Calculations on a vacant O site with 2 N occupying 2 adjacent O sites, near the amorphous SiO2/amorphous InGaZnO4 interface (depth in a-SiO2 = 1.6 Å, relative to interface 1) with HSE06 (remark: one site in one model; a metastable level; includes a wider rearrangement of the stack; an unsure charge correction; this method missed its lab check) yield a transition level above valence band of amorphous InGaZnO4 (+6/+5) of 0.78 eV.

With HSE06, we obtain for O-site N near the a-Al2O3/a-InGaZnO4 interface (depth in a-InGaZnO4 = 0.6 Å, relative to interface 2) (remark: one site in one model; the glass itself may hold the carrier; this method missed its lab check) a transition level above valence band of amorphous InGaZnO4 (+1/0) of 2.15 eV and a transition level above valence band of amorphous InGaZnO4 (0/-1) of 2.26 eV.